- Ba3ZrTi2O9 (Cmm2), neutral O vacancy (next to 1 Ti and 1 Zr), 30-atom cell: GGA-PBEsol mean radial displacement of the defect's first coordination shell (positive outward) 0.120 Å, max. displacement of host atoms 0.137 Å